Computed values

RPBE//rev-vdW-DF2 predicts that MoI4 adsorbate on the silicon-terminated (112) face of tetragonal-phase MoSi2 (remark: the same calculation in rev-vdW-DF2 missed its lab check on binding energies; some starts fell apart, so it may be short-lived) has a Gibbs adsorption energy within the harmonic approximation at 200 °C and 10 Pa of -0.20 eV, a Gibbs adsorption energy within the harmonic approximation at 300 °C and 10 Pa of 0.10 eV and a Gibbs adsorption energy within the harmonic approximation at 400 °C and 10 Pa of 0.39 eV.
DD-PBE0 on HSE06 geometries gives iron at an interstitial site (Fe_i) in silicon-I (charge 0, spin 1, about Td symmetry, nucleus: Si with 4 Si at 2.34 to 2.36 Å, 4.74 Å from the atom with the most spin, mean of 4 alike) a Voronoi atomic spin population ρ of 0.001 electrons.